Simulation summary

## tetragonal CdGa2GeAs4 in I-42m
LDA results
second-order elastic constant C44: 49.31 GPa
Poisson's ratio (Hill): 0.265
aggregate compressional wave velocity V_P: 4.617 km s⁻¹
polycrystalline shear wave velocity: 2.610 km s⁻¹
Debye temperature (elastic): 302.8 K

## tetragonal HfVSn in I4/mmm
PET-MAD-S 1.6 (machine-learned potential) results
second-order elastic constant C44: 62.82 GPa
Poisson's ratio (Hill): 0.339

## tetragonal In2GaAl3P6 in P-4m2
PET-OMAD-S+D3(BJ) (machine-learned potential) results
second-order elastic constant C44: 47.29 GPa
Poisson's ratio (Hill): 0.305
empirically predicted hardness H_V: 5.495 GPa
aggregate compressional wave velocity V_P: 5.942 km s⁻¹
polycrystalline shear wave velocity: 3.149 km s⁻¹
Debye temperature (elastic): 377.7 K

## In2Al5P3As4 in R3m
PET-OMAD-S (machine-learned potential) results
second-order elastic constant C44: 29.88 GPa
Poisson's ratio (Hill): 0.285
empirically predicted hardness H_V: 5.189 GPa
aggregate compressional wave velocity V_P: 5.439 km s⁻¹
polycrystalline shear wave velocity: 2.981 km s⁻¹
Debye temperature (elastic): 346.8 K

## rhombohedral Ca2PtB in R3m
SevenNet-l3i5 (machine-learned potential) results
second-order elastic constant C44: 5.72 GPa
Poisson's ratio (Hill): 0.346
aggregate compressional wave velocity V_P: 3.416 km s⁻¹
polycrystalline shear wave velocity: 1.656 km s⁻¹
Debye temperature (elastic): 193.7 K

## tetragonal PbLaO2Br in I4mm
PET-OMAD-S (machine-learned potential) results
second-order elastic constant C44: 12.55 GPa
Poisson's ratio (Hill): 0.227
aggregate compressional wave velocity V_P: 3.123 km s⁻¹
polycrystalline shear wave velocity: 1.857 km s⁻¹
Debye temperature (elastic): 220.9 K

## KLi2Sb in R3m
PET-OMat-S (machine-learned potential) results
second-order elastic constant C44: 2.51 GPa
Poisson's ratio (Hill): 0.255

## rhombohedral Ga2Al2BAs5 in R3m
PET-OMat-S (machine-learned potential) results
second-order elastic constant C44: 38.25 GPa
Poisson's ratio (Hill): 0.248
empirically predicted hardness H_V: 6.393 GPa
aggregate compressional wave velocity V_P: 5.344 km s⁻¹
polycrystalline shear wave velocity: 3.094 km s⁻¹
Debye temperature (elastic): 366.4 K